DFT results

PBE gives the Ni Σ5(310) GB with both B and Zr a solute segregation energy of -1.56 eV per solute, an embrittling potency of -0.585 eV per solute and a segregation energy E_seg of the most weakly bound solute atom of -1.18 eV.

VASP (PBE, half hole) gives the −1%-strained H2N–Si(NH)–O–Si–H dimer structure a N 1s XPS peak shift of 0.46 eV, a left-atom Si 2p core level shift of 1.75 eV and a Si 2p core-level shift of the right atom of 1.31 eV.

r2SCAN gives AgAsGe3Rh6 [P-6m2, No. 187] a density of 10.22 g/cc, an E_coh of 4.99 eV atom⁻¹ and a density of states at the Fermi energy of 0.358 per eV per atom.

HSE (33% exact exchange) defect energies in mass action gives Be-doped GaP (10^17.25 cm⁻³) grown at 850 °C with an anion share of 0.2 (remark: an upper limit) a log10 of the compensating charge density in cm⁻³ of 12.

r2SCAN+rVV10 predicts that the (110) surface of PbHfSnO6 [P42nm] has a semilocal ionization energy of 8.00 eV and an electron affinity at the semilocal level of 5.94 eV.

r2SCAN+rVV10 gives F2KTl (110) [P2_1/c, No. 14] a surface formation energy of 0.3 J/m^2.

Our DFT code (LDA) predicts that ⅓ F + ⅓ N + ⅓ OH on diamond (111) at +2% strain has a ΔE_graft of 0.997 eV per site, an IE of 6.49 eV and an EA of 2.50 eV.

PET-MAD corrected by r2SCAN+rVV10, by classical dynamics gives AcAg2Cl6K [P-1, No. 2] (element: Ag, temperature: 600, vacancies: 0) (remark: an upper limit) a log Dtr (or upper bound) for Ag in the ideal lattice at T = 600 K of -5.17 log₁₀ of cm²/s and a log10 partial ionic conductivity of silver at 600 K with no defects introduced (DFT-corrected force-field MD, value or upper bound) of -0.11 S/cm.